Task: estimate the GGA-PBE result for CaGa4O7 (space group C2/c) (uniaxial strain ε = -3% along [001]).
Answer: unit-cell parameter a 13.35 Å, unit-cell edge length b 9.320 Å, c 5.517 Å, crystallographic density Dx 4.293 g cm⁻³, avg. NN distance rNN 1.886 Å and minimum first-shell distance around Ga 1.824 Å

Q: What does PET-MAD-S 1.6 (machine-learned potential) give for TlNaPb2I6 (space group P4/mmm)?
A: The cell volume per atom is 49.6 Å³/atom.

Q: What does GGA-PBE give for t-tellurium?
A: The unit-cell parameter a is 4.510 Å, the c is 5.960 Å, the crystallographic density Dx is 6.054 g cm⁻³ and the avg. NN distance rNN is 2.893 Å.
Experimentally, it has a = 4.46, c = 5.93 Å (A8) and a density of 6.24 g/cm³ (hexagonal (trigonal symmetry), 298 K).

Q: What does GGA-PBE give for iron distannide (space group Fmmm) (uniaxial strain ε = -1% along [001])?
A: The electronic DOS in a window of about ±0.4 eV centered on the Fermi energy is 0.535 states/eV per atom, the highest spin magnetic moment among all atomic sites is 1.849 Bohr magnetons, the elastic strain energy is 1.003 meV/atom and the uniaxial stress σ (positive in tension) is -1.744 GPa.
Experiment gives unstrained FeSn2 (C16 (CuAl2 type), I4/mcm) an ordered moment of 1.64 μB (for Fe, 5 K).

Task: estimate the HSE06@PBE result for Ga4SeS3 (space group P3m1) (-2.4% uniaxial strain along [1-100]).
Answer: calculated direct gap Eg,dir 2.365 eV

Task: estimate the GGA-PBE result for Ba4BiAs (space group Cmcm) (biaxially strained by +1.5% in the (100) plane).
Answer: cell volume per atom 43.4 Å³/atom

Task: estimate the CHGNet 0.3.0 (machine-learned potential) result for Ag2CuSn (space group Pmn21) (pressurized to 4 GPa).
Answer: cell volume per atom 17.1 Å³/atom

Q: What does HSE give for rutile chromium dioxide (space group P42/mnm) (remark: not the ground state)?
A: The highest spin magnetic moment among all atomic sites is 1.940 Bohr magnetons.

Q: What does MACE-MPA-0 (machine-learned potential) give for Li4GeCO6 (space group C2)?
A: The cell volume per atom is 10.5 Å³/atom.

Q: What does WC give for Heusler MnCo2Sb?
A: The calculated band gap Eg is 0.00 eV.

Task: estimate the r²SCAN result for PNbO4 (space group Cmmm).
Answer: heat of formation -2.16 eV atom⁻¹

Task: estimate the HSE06@PBE result for a sheet of MoTe4Br (uniaxial strain of +1% in the sheet plane, transverse to the shortest primitive vector).
Answer: calculated direct gap Eg,dir 1.631 eV

Task: estimate the GGA-PBE result for HfN (space group P63mc).
Answer: crystallographic density Dx 10.68 g cm⁻³, avg. NN distance rNN 2.130 Å, unit-cell parameter a 3.490 Å, c 5.676 Å and minimum nearest-neighbour distance for Hf 2.130 Å
In experiments on HfN (cubic, Fm-3m), the density is 13.7 g/cm³ (approximate).

Q: What does PET-OMat-S (machine-learned potential) give for In2AsP (space group P3m1)?
A: The cell volume per atom is 28.0 Å³/atom.

Task: estimate the GGA-PBEsol result for Pb4C3Ge (space group P-4m2) (-1% biaxial strain in the (001) plane).
Answer: electronic DOS in a window of about ±0.2 eV centered on the Fermi energy 0.178 states/eV per atom and half-trace of the in-plane stress tensor (compression negative) -0.944 GPa

Q: What does MACE-MPA-0+D3(BJ) (machine-learned potential) give for CuGaBr4 (space group C2/m)?
A: The heat of formation is -0.81 eV atom⁻¹.